Computed values

When As3P (space group P-3m1, #164) is calculated with DFT-r2SCAN (remark: doubtful: it includes the strain energy of another functional's geometry), the alloy formation energy referenced to the P-3m1 phases of phosphorus and arsenic is 21.09 meV atom⁻¹.